DFT results

FeOSe (space group P2_1/c) / r2SCAN / Fe root mean square displacement (1D RMSD) at 0 K: 0.048 Å / O root mean square displacement (1D RMSD) at 0 K: 0.061 Å / Se root mean square displacement (1D RMSD) at 0 K: 0.041 Å
LiClO4·3H2O (space group P6_3mc) / r2SCAN+rVV10 / Li root mean square displacement (1D RMSD) at 0 K: 0.089 Å / H root mean square displacement (1D RMSD) at 0 K: 0.158 Å / Cl root mean square displacement (1D RMSD) at 0 K: 0.050 Å / O root mean square displacement (1D RMSD) at 0 K: 0.074 Å
Ca2Nb2O7 (space group P2_1) / r2SCAN / Ca root mean square displacement (1D RMSD) at 0 K: 0.050 Å / Nb root mean square displacement (1D RMSD) at 0 K: 0.032 Å / O root mean square displacement (1D RMSD) at 0 K: 0.057 Å
Mg2ZnSeS2 (space group Cmc2_1) / r2SCAN / Mg root mean square displacement (1D RMSD) at 0 K: 0.060 Å / Zn root mean square displacement (1D RMSD) at 0 K: 0.049 Å / Se root mean square displacement (1D RMSD) at 0 K: 0.044 Å / S root mean square displacement (1D RMSD) at 0 K: 0.053 Å